Simulation summary

compound & symmetry & system & theory & result \\
\hline
RbSbS3 & No. 4 & - & HSEsol & calculated smallest direct gap 2.56 eV; calculated band gap including spin-orbit coupling 2.43 eV; theoretical density 3.46 g cm⁻³; ΔE vs. competing phases 42 meV per atom \\
NaSeO3 & No. 11 & - & r2SCAN & calculated band gap 4.3 eV \\
Lu2IrAl & No. 225 & - & PBE & theoretical density 11.64 g cm⁻³; ΔE vs. competing phases 142 meV per atom; cohesion energy 5.40 eV per atom; electronic DOS g(EF) 0.46 per eV per atom \\
PbFeO3 & No. 221 & - & r2SCAN & volume per atom 12 Å^3/atom \\
KP4N7 & No. 62 & gap: HSE06, wavelength: 589, thickness: 500 & r2SCAN with independent particles and HSE06's gap, at 589 nm & index of refraction at λ = 589 nm (if hν is below the direct bandgap) 1.96; birefringence at 589 nm (if below the direct band gap) 0.041 \\
Th2PaIr3Pd2 & No. 63 & - & r2SCAN & net magnetization 0.0 μ_B/atom \\
Li6PdBr8 & No. 225 & - & r2SCAN & theoretical density 3.97 g cm⁻³; ΔE vs. competing phases 21 meV per atom; cohesion energy 3.07 eV per atom \\
elpasolite K2NaCrF6 & - & - & r2SCAN & net magnetization 0.0 μ_B/atom \\
Sr2Ru3O10 & No. 12 & - & r2SCAN & theoretical density 5.32 g cm⁻³; ΔE vs. competing phases 80 meV per atom; cohesion energy 5.04 eV per atom \\
CaYAu2Si2 & No. 187 & - & r2SCAN & bulk modulus B0 66 GPa \\
Lu2Co3Si & No. 194 & - & r2SCAN & net magnetization 0.0 μ_B/atom \\
MnTiI4 & No. 164 & - & r2SCAN+U+rVV10 & volume per atom 34 Å^3/atom \\
SrCaGd2O5 & No. 63 & - & PBE & theoretical density 6.22 g cm⁻³; cohesion energy 6.10 eV per atom \\
Ca3MoO6 & No. 148 & Li_i & r2SCAN & interstitial lithium binding energy 0.90 eV; insertion voltage for a single Li atom 0.90 V; relaxation volume of one Li interstitial 1.8 Å^3; change in total magnetization of the cell upon insertion of one Li atom 1 Bohr magnetons \\
Mn2OF2 & No. 9 & - & r2SCAN+U & net magnetization 0.0 μ_B/atom \\
K2HgCoF6 & No. 12 & - & r2SCAN & net magnetization 0.0 μ_B/atom \\